| compound | space group | system | method | remark | defect formation energy [eV] |
|---|---|---|---|---|---|
| TiCo2NiSi2 | P2_1/m, #11 | neutral Co antisite on the Ni site, 24-atom cell, from the pure elements | HSE06 | doubtful: it includes the strain energy of another functional's geometry | 0.57 |
| Al7As6Sb | R3m, #160 | neutral interstitial As, 42-atom cell, from the pure elements | MACE-MPA-0 (machine-learned potential) | - | 2.21 |
| NbW3Se5Te3 | Cm | neutral Te vacancy (site 3 of 3), 24-atom cell, from the pure elements | r²SCAN-L | doubtful: it includes the strain energy of another functional's geometry | 2.14 |
| Ti5Ge2Si | Fmmm, #69 | neutral Si antisite on the Ge site, 32-atom cell, from the pure elements | MACE-MPA-0 (machine-learned potential) | - | -0.31 |
| Ga7P2As2Sb3 | Cm, #8 | neutral Sb antisite on the P site (site 2 of 2), 28-atom cell, from the pure elements | LDA | doubtful: it includes the strain energy of another functional's geometry | 0.39 |
| LaPdAl11 | P-1 | neutral Al vacancy (next to 9 Al, 2 La and 1 Pd), 26-atom cell, from the pure elements | PBEsol | - | 0.64 |
| Ag2RhBr6 | P-31m, #162 | neutral O in an interstitial position, 27-atom cell, from the pure elements | r²SCAN+rVV10 | doubtful: it includes the strain energy of another functional's geometry | 0.71 |
| RhPt5Zn6 | P2/m, #10 | neutral Zn vacancy defect (next to 6 Pt, 2 Rh and 4 Zn), 24-atom cell, from the pure elements | TM | doubtful: it includes the strain energy of another functional's geometry | 2.64 |